First-principles data

With r2SCAN meta-GGA, we obtain for an O atom (bonded to 2 In and 2 Ga; 2.89 Å from the defect) at interstitial H (charge +1; as a hydroxyl; nearest metals Ga at 2.4 Å, In at 2.6 Å, Ga at 2.7 Å, Ga at 2.7 Å and In at 3.2 Å) in amorphous In-Ga-Zn-O (In:Ga:Zn = 3:2:1) (remark: not checked against measurements; a learned potential made the glass; without the cell's charged background, about 0.2 eV higher per unit of positive charge; with the core hole its sign may differ) an initial-state contribution to the O 1s binding energy shift from the average over O atoms in the defect-free film of 0.39 eV and an initial-state O 1s core-level binding energy shift relative to the same atom in the defect-free structure of 0.03 eV.

Calculations on a Ga atom (bonded to 4 O; 3.74 Å from the defect) at interstitial H (charge -1; as H on metal; nearest metals Ga at 1.7 Å, Zn at 1.8 Å, Ga at 2.2 Å, Zn at 3.0 Å and Ga at 3.1 Å) in amorphous Ga-Zn oxide (Ga:Zn = 2:1) with r2SCAN meta-GGA (remark: such values missed their lab check; a learned potential made the glass; usually not the lowest form at this charge) yield a ⁷¹Ga C_Q of 13.2 MHz and an electric field gradient asymmetry parameter of 0.84.

Calculations on the reaction Rh(acac)(cod)* → Rh(acac)* + cod* on Rh(111) precovered with 5.7 NH per nm² (1.57 nm² cell, acac: acetylacetonate, cod: 1,5-cyclooctadiene) with harmonic transition-state theory on RPBE//rev-vdW-DF2 (remark: only an estimate, as no saddle converged; may be too fast, as any rise to the separated fragments isn't counted; the reactant is unbound in this method, so this means little) yield a base-10 logarithm of the forward reaction rate constant in s⁻¹ at 200 °C of -10.8, a base-10 logarithm of the forward reaction rate constant in s⁻¹ at 300 °C of -6.3 and a base-10 logarithm of the forward reaction rate constant in s⁻¹ at 400 °C of -3.1.

With DFT (PBEsol), we obtain for the band of the symmetric Si-C stretch of CH3 bonded to Si (one mode per cell) at the reacting site after the step SiMe3(NMe2) → SiMe3* + NMe2* on bare (110) surface of GaAs (simulation cell of 1.4 nm²) (remark: not checked against measurements; the product may have lower forms; rough, from few k-points) an IIR per cell (in-plane, x + y) of 27 km/mol.